Computed values

| Compound | Space group | Case | Method | Remark | Result |
|---|---|---|---|---|---|
| Nb6Zn7 | R-3m | -4.5% biaxial strain in the (0001) plane | SevenNet-0 (machine-learned potential) | - | energy relative to the unstrained cell 36.06 meV/atom; mean in-plane stress, positive in tension -9.187 GPa |
| YRu2P2 | I4/mmm | +2% uniaxial strain along [001] | PET-OMat-S (machine-learned potential) | - | energy relative to the unstrained cell 3.730 meV/atom; uniaxial stress, positive in tension 3.341 GPa |
| GeHfNiSi | Pm, monoclinic | +1.2% biaxial strain in the (001) plane | DFT-PBE | doubtful | energy relative to the unstrained cell 2.045 meV/atom |
| Al3NSb2 | P3m1, trigonal | -2.4% biaxial strain in the (0001) plane | PBEsol+D3(BJ) | doubtful: it includes the strain energy of another functional's geometry | energy relative to the unstrained cell -11.24 meV/atom |
| C6Si5V | P-4m2, tetragonal | +1.5% uniaxial strain along [001] | PET-OMAD-S (machine-learned potential) | - | energy relative to the unstrained cell 2.016 meV/atom; uniaxial stress, positive in tension 4.103 GPa |
| GaInSe2 | - | sheet, +3% biaxial strain in its plane | BLYP | - | energy relative to the unstrained cell 11.97 meV/atom; mean in-plane stress, positive in tension 1.670 N/m |
| Al2AsSb | R3m, rhombohedral | +2% biaxial strain in the (11-20) plane, other dimensions held | DFT (LDA) | - | energy relative to the unstrained cell 9.578 meV/atom; mean in-plane stress, positive in tension 2.869 GPa |
| ZrPtS2Se2 | - | sheet, +3% uniaxial strain in its plane, at right angles to a shortest lattice vector, other dimensions held | DFT-PBE | - | energy relative to the unstrained cell 5.535 meV/atom; uniaxial stress, positive in tension 1.581 N/m |
| CdS4Zn3 | Pm, monoclinic | -2.4% biaxial strain in the (100) plane | DFT-PBEsol | - | energy relative to the unstrained cell 10.82 meV/atom; mean in-plane stress, positive in tension -3.418 GPa |
| α-Zn3P2 | P42/nmc | +2% biaxial strain in the (001) plane | PET-OMat-S+D3(BJ) (machine-learned potential) | - | energy relative to the unstrained cell 4.496 meV/atom; mean in-plane stress, positive in tension 1.934 GPa |
| InLi2Pb | Fm-3m, cubic | +3% biaxial strain in the (001) plane, other dimensions held | PET-MAD-S 1.6 (machine-learned potential) | - | energy relative to the unstrained cell 8.121 meV/atom; mean in-plane stress, positive in tension 1.944 GPa |
| LiF2H | R-3m | +2% biaxial strain in the (0001) plane, other dimensions held | revPBE+D3(BJ) | - | energy relative to the unstrained cell 1.758 meV/atom; mean in-plane stress, positive in tension 1.520 GPa |